Calculated properties

O vacancy in a stack of monoclinic HfO2(010) sandwiched between TiN(001) electrodes, 2.2 Å from the outermost atomic plane of the electrode at interface 2, coordinated by 4 Hf and 1 Ti, 9.4×10¹³ cm⁻²; DFT-HSE06 (remark: one site in one model; not checked against measurements); defect formation energy, E_F set by the metal electrode, μ from the total energy of the O2 molecule 5.76 eV; energy to scavenge this O into the electrode by exchange with an inner N, which moves towards or into the interface (ΔE < 0 favourable) 6.13 eV; O scavenging energy with this site's O substituting at an already empty N site in the electrode (negative = energy gain) 1.75 eV; E(O moved to nearer interface) − E(O at this site) -0.03 eV
acetylacetone (enol) adsorbed on α-cristobalite SiO2(101) with 4.9 Si-CH3 per nm², associative (non-dissociative) adsorption at 0.61 nm⁻²; RPA@PBEsol//r²SCAN+rVV10 (remark: not checked against measurements; at best metastable, as a reacted form is lower in r2SCAN+rVV10); E_ads (negative for stable adsorption) -0.30 eV
SnPt5P in P4/mmm, No. 123; DFT-r2SCAN (remark: the lattice has imaginary phonons at 295 K in one or more functionals); cell parameter a 3.957 angstrom; c 7.104 angstrom
MgO (magnesia), S replacing O, total magnetic moment 0 μB for q = +2 and 1 μB for q = +1; DFT-r2SCAN (remark: the spin is unsure; one charge would lose its carrier to a band; such energies were too low in their lab check); classical (Franck-Condon) emission energy for radiative electron capture at charge +2 2.82 eV; vertical photoionization energy for hole emission from charge state +2 2.87 eV
amorphous HfO2 with 6.7 OH/nm², reaction Hf(NMe2)4 → HfC8H24N4(H)* (in which the surface's O-H bond parts, with what it took from the surface in brackets; Hf(NMe2)4 = tetrakis(dimethylamido)hafnium) at a full inhibitor layer of 1,2,4-triazole (bound by triazole + OH* → C2H2N3* + H2O; 4.2 per nm²), 1.19 nm² supercell, gas pressure 10 Pa; transition-state theory on HSE06-D3(BJ)//r²SCAN+rVV10 (remark: not checked against measurements; one patch of a glass that a learned potential made; the product can fall back, so it assumes a further step that takes 1 s; with estimated vibrations); log10 of the site-normalised net rate (s⁻¹) at 150 °C, parallel reactions not considered 0.7; log10 of the site-normalised net rate (s⁻¹) at 250 °C, parallel reactions not considered -3.4; log10 of the site-normalised net rate (s⁻¹) at 350 °C, parallel reactions not considered -6.2
bare W(110), reaction C7H5O* + H2 → benzaldehyde + H* at a full inhibitor layer of benzaldehyde (bound by benzaldehyde → C7H5O* + ½ H2; 2.0 per nm²), 1.48 nm² cell, gas at 10 Pa; transition-state theory on optB88-vdW//r²SCAN+rVV10 (remark: r2SCAN+rVV10 missed its lab check on layers' densities and losses; a lower path may exist; with estimated vibrations); lg(k/s⁻¹) for the reaction starting from the adsorbed state, 250 °C 4.5
otherwise H-terminated Si(110), band of the rock of CH3 bonded to Si (mixed with the wag of SiH2 bonded to C and Si; Si-C stretch of CH3 bonded to Si; the lower in wavenumber of 2 such; one mode per cell) at the reacting site after the step SiH3CH3(g) → SiH2CH3* + H* (at two bonded surface atoms (bare Si and bare Si)), cell area 1.3 nm²; rev-vdW-DF2 (remark: the product may have lower forms); harmonic vibrational wavenumber ν̃ 655 cm-1
aqueous conversion of [Sn(C2H3N3)(H2O)3]²⁺ (distorted seesaw, singlet, ligand bound by 1 ring N, protonated at ring N) to [Sn(C2H3N3)(H2O)2]²⁺ (trigonal pyramidal, singlet, ligand bound by 1 ring N, protonated at ring N), balanced by liquid water; ligand, in any protonation state: 1,2,4-triazole; LC-ωPBE-D3(BJ)/SMD//B3LYP-D4 with no outer waters (remark: not checked against measurements); ΔG⦵ at 25 °C 10.0 kJ mol⁻¹
(100) LiF, reaction Li* + F* + HNMe2(g) → Li vacancy + Li(NMe2)(g) + HF(g) at a top Li atom (originally bonded to 5 F), 1.18 nm² surface cell; HSE06-D3(BJ)//r²SCAN+rVV10 (remark: r2SCAN+rVV10 missed its lab check on which materials etch); overall ΔE per removed atom 5.89 eV
Ir (iridium) in Fm-3m, No. 225, pair of substitutional aluminum (replacing iridium) and interstitial hydrogen atoms, supercell size: 108 sites; PBEsol on rescaled r²SCAN geometries (remark: not checked against measurements); binding energy E_b in the most energetically favorable arrangement identified (positive values indicate attraction) 0.061 eV
reaction [Zn(HSO4)(H2O)5]⁺(aq) ⇌ [Zn(SO4)(H2O)5](aq) + H⁺(aq), ligand, in any protonation state: sulfate; ωB97M-V/C-PCM//B3LYP-D4 with no outer waters and a literature proton hydration energy (remark: the same calculation in ωB97M-V/SMD missed its lab check); negative base-10 logarithm of the acid dissociation constant at 25 °C -4.5
the aqueous cleavage of the Si-N bond of Si(NHSiH3)2F-NHSiH3 (a cluster model of silicon nitride) by water (helped by NH4⁺), 3 further explicit waters, etchant at 1 mol/L, associative path; PBE0-D3(BJ)/SMD//B3LYP-D4 (remark: this method missed its lab check; in ωB97M-V/SMD it lies below a neighboring minimum, so is no barrier from that side); Gibbs free energy change from the isolated reactants to the second transition state (hydrogen transfer) at 25 °C 65.2 kJ mol⁻¹; G_rel of the 3rd TS (2 H transfers, T = 25 °C, separated reactants as reference) 58.4 kJ mol⁻¹